First-principles data

Cd3Zn4S4Se3 (R3m) was studied in SevenNet-l3i5+D3(BJ) (machine-learned potential), where its incompressibility equals 62 GPa. Within DFT (PBE), an atomically thin sheet of zirconium(IV) sulfide (ZrS2) (uniaxial Δa/a0 = +1.5% at fixed transverse dimensions, with a the shortest lattice vector) is found to have a calculated smallest direct gap of 1.615 eV.